Computed values

LAK predicts that N replacing O in the TiN(001)/m-HfO₂(010)/TiN(001) stack with 3.7 additional O per square nanometre (7.3 Å from the electrode's outer plane at interface 1, in the monoclinic HfO2, at a site bonded to 3 Hf, 9.4×10¹³ per cm²) (remark: one site in one model; not checked against measurements) has a formation energy with E_F at the electrode Fermi level, relative to N₂ and O₂ molecules of 4.10 eV.